Crystal & Symmetry & Method & Result \\
\hline
IrCuGaAl & Cmme & r2SCAN & states at Fermi level with spin-orbit coupling 0.09 per eV per atom \\
Mn2PtZn & F-43m & r2SCAN & nearest neighbours (Mn–Mn) 2.66 Å; nearest neighbours (Mn–Pt) 2.66 Å; nearest neighbours (Mn–Zn) 2.66 Å \\
Mn$_{19}$Ge$_{12}$ & C2 & r2SCAN & net magnetic moment 1.7 μB/atom \\
Pd$_4$PtAu$_5$ & P-1 & r2SCAN & mean Bader basin volume (Pd) 15.0 Å³; mean Bader basin volume (Pt) 17.1 Å³; mean Bader basin volume (Au) 17.0 Å³ \\
Y$_3$MgAlS$_7$ & P6$_3$ & r2SCAN & field gradient Vzz (Y) -5.59 ×10²¹ V/m²; field gradient's asymmetry (Y) 0.03; field gradient Vzz (Mg) -0.095 ×10²¹ V/m²; field gradient's asymmetry (Mg) 0.00; quadrupole coupling size (Mg) 0.458 MHz; highest NQR line (Mg) 0.137 MHz \\
Ti$_{10}$Ge$_3$As$_3$ & P-62m & r2SCAN & electrons per atom (filled shells, As 4s) 1.5; band centre from the Fermi level (filled shells, As 4s) -12.37 eV; electrons per atom (filled shells, As 4p) 3.8; band centre from the Fermi level (filled shells, As 4p) -4.47 eV \\
AuSc5Se4 & I4/m & r2SCAN & unscreened plasma energy of free electrons 2.00 eV; least unscreened plasma energy over polarisations 1.55 eV; lowest plasmon 11.35 eV; plasmonic quality −ε1/ε2 at 633 nm 0.22; sunlight absorbed by an opaque piece 50 %; daylight through a 10 nm film 45 % \\
Sc$_4$AuC$_2$P & P-6m2 & r2SCAN & computed band gap 0.0 eV \\
TiCu$_8$Zn$_2$ & C2/m & r2SCAN & width of hyperbolic range 0.00 eV; mean interband ε2 from 800 to 2500 nm 50 \\
Sn2Te2Se & R-3m & r2SCAN+rVV10 & band centre from the Fermi level (filled shells, Te 5p) -2.68 eV; electrons per atom (filled shells, Se 4p) 4.4; band centre from the Fermi level (filled shells, Se 4p) -3.48 eV \\
LaAg$_2$Au$_2$ & I4/mmm & r2SCAN & bulk modulus 91 GPa \\
Ca$_4$Ag$_2$Zn & R-3m & r2SCAN & mean Bader basin volume (Ca) 17.3 Å³; mean Bader basin volume (Ag) 47.5 Å³; mean Bader basin volume (Zn) 32.6 Å³ \\